First-principles data

compound  symmetry  theory  result
layered LiRhO2  R-3m  r2SCAN meta-GGA  density 6.27 g/cc; energy relative to competing phases -29 meV per atom; energy of cohesion 4.60 eV atom⁻¹
Ca₅Pt₃Au₂  P4/mmm, #123  r2SCAN meta-GGA  ΔE_f -0.91 eV atom⁻¹
Tl₃Au₄Te₃  P-1, #2  r2SCAN+rVV10  V/N 28.5 Å³/atom
ArFeF4  P21/c  r2SCAN+U  V/N 17.7 Å³/atom
BaMn₂O₄  Pbcm, #57  r2SCAN+U+rVV10  ΔE_f -2.33 eV atom⁻¹
RbNbI₃  P6₃/mmc, #194  r2SCAN+rVV10  density 4.97 g/cc; energy relative to competing phases 85 meV per atom; energy of cohesion 3.36 eV atom⁻¹
NiO(OH)  C2/c  r2SCAN+U  net magnetization 0.00 μB per atom
CoNiAl₂  Fm-3m, #225  r2SCAN meta-GGA  net magnetization 0.30 μB per atom